Calculated properties

PBEsol+D3(BJ) run on Ga4Al2P3As3 (space group Pm, #6), +3.6% uniaxial strain along [100] finished: hole effective mass (harmonic mean over directions) = 0.170 m_e
r2SCAN run on RbInBiH (space group R3m) (remark: doubtful: the gap is so narrow that the bands may be inverted) finished: hole effective mass (harmonic mean over directions) = 0.047 m_e
r2SCAN+D3(BJ) run on C4O2S4 (space group P2_1/c, #14), at 0.5 GPa finished: hole effective mass (harmonic mean over directions) = 2.933 m_e
MS2 run on SbGaO3 (space group P4mm, #99) finished: hole effective mass (harmonic mean over directions) = 0.536 m_e
vdW-DF3-opt1 run on In3Al3P2As4 (space group P3m1, #156) finished: hole effective mass (harmonic mean over directions) = 0.126 m_e
PBEsol run on CsTaF6 (space group R-3m, #166) (remark: doubtful) finished: hole effective mass (harmonic mean over directions) = 4.760 m_e
r2SCAN+D4 run on C14H12O8S4 (space group P-1, #2), -0.5% uniaxial strain along [001] finished: hole effective mass (harmonic mean over directions) = 2.226 m_e
BEEF-vdW run on CO2 (space group Pbcn, #60) (remark: doubtful) finished: hole effective mass (harmonic mean over directions) = 3.713 m_e